Calculated properties

* HfFePtSi$_{2}$ in I$\bar{4}$m2: PBEsol elastic modulus C$_{33}$ 374.7 GPa, elastic modulus C$_{44}$ 89.39 GPa, Poisson's ratio (Hill) 0.298, polycrystalline longitudinal sound velocity 5.489 km/s, transverse acoustic velocity v$_{T}$ in polycrystalline form 2.946 km/s, Debye temperature from elastic constants 403.1 K
* Ni4SnSb in P4mm: r2SCAN elastic modulus C$_{33}$ 260.6 GPa, elastic modulus C$_{44}$ 44.57 GPa, Poisson's ratio (Hill) 0.346, polycrystalline longitudinal sound velocity 4.814 km/s, transverse acoustic velocity v$_{T}$ in polycrystalline form 2.337 km/s, Debye temperature from elastic constants 322.8 K
* NbCo$_{2}$Al$_{3}$ in P4/mmm: r2SCAN elastic modulus C$_{33}$ 265.3 GPa, elastic modulus C$_{44}$ 146.0 GPa, Poisson's ratio (Hill) 0.243, polycrystalline longitudinal sound velocity 7.248 km/s, transverse acoustic velocity v$_{T}$ in polycrystalline form 4.221 km/s, Debye temperature from elastic constants 593.2 K
* SrAgPb in P-62m: PBEsol elastic modulus C$_{33}$ 62.00 GPa, elastic modulus C$_{44}$ 26.21 GPa, Poisson's ratio (Hill) 0.279, polycrystalline longitudinal sound velocity 2.999 km/s, transverse acoustic velocity v$_{T}$ in polycrystalline form 1.661 km/s, Debye temperature from elastic constants 183.1 K
* Sc2Ag2Cu2CdIn in P-4m2: r2SCAN elastic modulus C$_{33}$ 118.4 GPa, elastic modulus C$_{44}$ 61.40 GPa, Poisson's ratio (Hill) 0.343, polycrystalline longitudinal sound velocity 4.321 km/s
* Rh$_{4}$Zn$_{3}$Sn in I4/mmm: PBEsol elastic modulus C$_{33}$ 285.1 GPa, elastic modulus C$_{44}$ 108.5 GPa, Poisson's ratio (Hill) 0.310, polycrystalline longitudinal sound velocity 5.380 km/s, transverse acoustic velocity v$_{T}$ in polycrystalline form 2.821 km/s, Debye temperature from elastic constants 390.5 K
* o-MAX TiMo$_{2}$AlC$_{2}$: r2SCAN elastic modulus C$_{33}$ 393.2 GPa, elastic modulus C$_{44}$ 162.4 GPa, Poisson's ratio (Hill) 0.249, polycrystalline longitudinal sound velocity 7.942 km/s, transverse acoustic velocity v$_{T}$ in polycrystalline form 4.593 km/s, Debye temperature from elastic constants 661.7 K
* W$_{3}$TiC$_{2}$Ge$_{2}$ in P3m1: PBEsol elastic modulus C$_{33}$ 319.4 GPa, elastic modulus C$_{44}$ 148.3 GPa, Poisson's ratio (Hill) 0.311, polycrystalline longitudinal sound velocity 5.408 km/s, transverse acoustic velocity v$_{T}$ in polycrystalline form 2.833 km/s, Debye temperature from elastic constants 400.5 K
* Sr$_{5}$Bi$_{2}$OSe in P4/mmm: HSE06 elastic modulus C$_{33}$ 78.82 GPa, elastic modulus C$_{44}$ 23.35 GPa, Poisson's ratio (Hill) 0.226, polycrystalline longitudinal sound velocity 3.754 km/s, transverse acoustic velocity v$_{T}$ in polycrystalline form 2.235 km/s, Debye temperature from elastic constants 231.7 K
* VIr$_{4}$Pd$_{3}$ in I4/mmm: r2SCAN elastic modulus C$_{33}$ 401.1 GPa, elastic modulus C$_{44}$ 156.2 GPa, Poisson's ratio (Hill) 0.289, polycrystalline longitudinal sound velocity 5.277 km/s, transverse acoustic velocity v$_{T}$ in polycrystalline form 2.876 km/s, Debye temperature from elastic constants 394.1 K
* Sc$_{8}$HfP$_{6}$ in R$\bar{3}$, at 1.5 GPa: r2SCAN elastic modulus C$_{33}$ 98.52 GPa, elastic modulus C$_{44}$ 61.88 GPa, Poisson's ratio (Hill) 0.246, polycrystalline longitudinal sound velocity 6.064 km/s, transverse acoustic velocity v$_{T}$ in polycrystalline form 3.521 km/s, Debye temperature from elastic constants 427.5 K
* YTi3N4 in P63/mmc, on the lattice of YHf3N4: PBEsol elastic modulus C$_{33}$ 303.6 GPa, elastic modulus C$_{44}$ 95.16 GPa, Poisson's ratio (Hill) 0.172, polycrystalline longitudinal sound velocity 7.269 km/s, transverse acoustic velocity v$_{T}$ in polycrystalline form 4.573 km/s, Debye temperature from elastic constants 654.7 K